Computed values

| crystal | theory | remark | reaction energy for formation from Mo(s) and H2(g) [eV] |
|---|---|---|---|
| MoH adsorbed on Mo/N-terminated β-Mo2N(001) | RPBE//rev-vdW-DF2 | the same calculation in rev-vdW-DF2 missed its lab check | 1.59 |